First-principles data

According to DFT (PBE), the (100) facet of PNbS₄ in No. 82 (8.4 Å film) (remark: doubtful: it includes the strain energy of another functional's geometry) has a surface energy of 0.18 J/m2.

At the DFT (PBE) level, the (10-10) facet of WAl₅ in No. 182 (8.5 Å film) shows a surface energy of 2.02 J/m2.

At the MACE-MPA-0 (machine-learned potential) level, the (100) facet of Cd₂ZnSSe₂ in No. 119 (10.5 Å film) shows a surface energy of 0.30 J/m2.

According to DFT (PBE), the (110) facet of TaW₂Mo₂ in No. 139 (6.8 Å film) has a surface energy of 3.11 J/m2.

At the MACE-MPA-0 (machine-learned potential) level, the (100) facet of Mg₂SnSiN₄ in No. 82 (7.1 Å film) shows a surface energy of 2.70 J/m2.

As measured, Cu (Fm-3m) has a mean surface energy of 1.78 J/m². At the DFT (PBEsol) level, the (001) facet of Cu (10.9 Å film) (remark: doubtful: it includes the strain energy of another functional's geometry) shows a surface energy of 1.77 J/m2.

According to DFT (PBE), the (010) facet of BiSb in No. 11 (13.4 Å film) has a surface energy of 0.36 J/m2.

According to DFT (PBE), the (010) facet of CaHgF₄ in No. 65 (11.1 Å film) (remark: doubtful: it includes the strain energy of another functional's geometry) has a surface energy of 0.40 J/m2.

At the DFT (PBE) level, the (100) facet of PtAu₅ in No. 12 (7.1 Å film) shows a surface energy of 0.80 J/m2.

According to r2SCAN meta-GGA, the (11-20) facet of GaAl₂PAs₂ in No. 156 (7.9 Å film) (remark: doubtful: it includes the strain energy of another functional's geometry) has a surface energy of 0.85 J/m2.

According to PW91, the (11-20) facet of delafossite CuRhO₂ (6.1 Å film) (remark: doubtful: it includes the strain energy of another functional's geometry) has a surface energy of 1.36 J/m2.

According to DFT (PBE), the (11-20) facet of ScAlN₂ in No. 160 (6.6 Å film) has a surface energy of 1.41 J/m2.

At the DFT (PBEsol) level, the (10-10) facet of WN in No. 194 (4.9 Å film) shows a surface energy of 1.46 J/m2.

In experiments on SiO2 (amorphous), the mean surface energy is 0.26 J/m² (296 K, total surface energy (enthalpy), heat of solution). According to rVV10, the (110) facet of rutile-type SiO₂ (14.8 Å film) (remark: doubtful: it includes the strain energy of another functional's geometry) has a surface energy of 1.46 J/m2.

According to MACE-MPA-0 (machine-learned potential), the (110) surface of TaNbGa6 in Cmme (9.2 Å film) has a surface energy of 1.16 J/m2.

At the optB88-vdW level, the (100) facet of HfTiGeSi₃ in No. 5 (8.6 Å film) (remark: doubtful: it includes the strain energy of another functional's geometry) shows a surface energy of 1.69 J/m2.